1. ordered Ge₀.₇Si₀.₃ in I-4m2, antimony dopant on a germanium site (site 3 of 4), 1 in every 21 substituted: DFT (PBEsol) substitution energy 1.0 eV
2. LaLuO3 in Pnma, Hf substituting for La, 1 in 8: DFT (PBEsol) substitution energy 2.9 eV